When Cl substituting for O (site 1 of 2) in paramontroseite VO2 (Pnma) (1 in 16) is calculated with r2SCAN, the ΔE_sub is 2.38 eV. We ran HSE06 on the Cd_Al defect in Ti3AlB4 (Pmmm, no. 47) (1 in 4) and found that its ΔE_sub is 0.99 eV. We ran rMS-RPBEl on Se substituting for Te (6-fold site) in rhombohedral Bi2Te3 (R-3m) (1 in 21) (remark: doubtful: it includes the strain energy of another functional's geometry) and found that its ΔE_sub is -0.08 eV. When the Ta_Nb defect in ScNbO4 (Pnc2, no. 30) (1 in 8) is calculated with SCAN+rVV10 (remark: doubtful: it includes the strain energy of another functional's geometry), the ΔE_sub is -0.42 eV. When the Mg_Ru defect in RuAl2 (I4/mmm, no. 139) (1 in 9) is calculated with PET-OMat-S+D3(BJ) (machine-learned potential), the ΔE_sub is 3.14 eV. We ran PBEsol on the Nb_W defect (6-fold site) in a sheet of WSTe (1 in 12) and found that its ΔE_sub is -0.90 eV. We ran r2SCAN on the Ta_Hf defect (site 2 of 2) in Hf2ZrVN4 (R3m, no. 160) (1 in 8) (remark: doubtful: it includes the strain energy of another functional's geometry) and found that its ΔE_sub is 1.41 eV. We ran SevenNet-0 (machine-learned potential) on the P_B defect in LaIr4B4 (P42/n, no. 86) (1 in 16) and found that its ΔE_sub is -0.93 eV. We ran MS1 on the Y_Sr defect in SrSnO3 (Imma, no. 74) (1 in 6) (remark: doubtful: it includes the strain energy of another functional's geometry) and found that its ΔE_sub is -0.46 eV. We ran r2SCAN+rVV10 on Si substituting for Ga in In2GaAlAs4 (I-42m) (1 in 5) (remark: doubtful) and found that its ΔE_sub is 1.53 eV. When Ge substituting for In in NaAgIn2Te4 (I-42m) (1 in 8) is calculated with r2SCAN+SOC (remark: doubtful: it includes the strain energy of another functional's geometry), the ΔE_sub is 1.58 eV. When Rh substituting for Pt in PtS (P42/mmc) (1 in 16) is calculated with HSE06, the ΔE_sub is 0.31 eV. We ran PET-MAD-S 1.6 (machine-learned potential) on the Zn_Si defect (next to 5 Ir and 4 Ta) in TaIrSi (P21/m, no. 11) (1 in 12) and found that its ΔE_sub is 1.67 eV. We ran PBEsol on Tl substituting for In (11-fold site) in SrAg6In4 (P3) (1 in 12) and found that its ΔE_sub is 0.36 eV. When the Si_Ga defect (4-fold site) in Ba2Au4ZnGa3 (C222, no. 21) (1 in 9) is calculated with PET-MAD-S 1.6 (machine-learned potential), the ΔE_sub is 0.34 eV. We ran MACE-MPA-0 (machine-learned potential) on the C_N defect (site 1 of 4) in GaAl2N3 (C2/m, no. 12) (1 in 18) and found that its ΔE_sub is 2.89 eV. We ran BEEF-vdW on the Ga_B defect in Ti2TaB6 (P6/mmm, no. 191) (1 in 18) (remark: doubtful: it includes the strain energy of another functional's geometry) and found that its ΔE_sub is 4.08 eV. When the N_C defect (site 1 of 3) in ZrTi5C6 (P-3m1, no. 164) (1 in 24) is calculated with mBEEF (remark: doubtful: it includes the strain energy of another functional's geometry), the ΔE_sub is -2.30 eV. We ran optB88-vdW on Mg substituting for Zn (site 1 of 2) in HgZn2S3 (R3m) (1 in 8) (remark: doubtful: it includes the strain energy of another functional's geometry) and found that its ΔE_sub is -1.37 eV. When the Pt_Ni defect in marcasite-type NiSe2 (Pnnm, no. 58) (1 in 8) is calculated with LDA (remark: doubtful: it includes the strain energy of another functional's geometry), the ΔE_sub is 0.21 eV. We ran BLYP on the Bi_Mg defect in MgC2 (P42/mnm, no. 136) (1 in 16) (remark: doubtful: it includes the strain energy of another functional's geometry) and found that its ΔE_sub is 5.39 eV. We ran HSE06 on Ru substituting for Ir in BaIrO5 (P-1) (1 in 4) (remark: doubtful: it includes the strain energy of another functional's geometry) and found that its ΔE_sub is -1.08 eV. We ran WC on Pb substituting for Sn in Pd9NiSn2 (P4/mmm) (1 in 4) (remark: doubtful: it includes the strain energy of another functional's geometry) and found that its ΔE_sub is 1.05 eV. When the Ge_In defect in Zr5In2Sn (I4/mcm, no. 140) (1 in 8) is calculated with PET-OMAD-S (machine-learned potential), the ΔE_sub is -1.57 eV.